crystal & system & theory & remark & loss of infrared intensity per cell, expressed as that of a single line of equal height [km/mol] \\
\hline
α-cristobalite SiO2(101) surface with 4.9 single silanol groups per nm² & loss peak (mostly the O-H stretch of hydrogen-bonded OH2 bonded to Y) in the infrared difference spectrum (after less before, reacting groups only, field normal to the surface, 20 cm-1 line width) of the step Y-O-H* + HfCl4 → Y-O-HfCl3* + HCl (earlier: YCp3 binds at O-H and loses Cp as CpH, then H2O replaces the grafted group's Cp with OH, releasing CpH (twice)), simulation cell of 1.6 nm² & r2SCAN+rVV10 & not checked against measurements; one OH had gained or lost an atom beforehand, which the equation doesn't show; noisy force constants; the product may have lower forms & 140 \\